tetragonal Mg-Ni-In compound MgNiIn<sub>4</sub> (I4/mcm, no. 140) was studied in r2SCAN, where its magnetization M equals 0.00 μB per atom.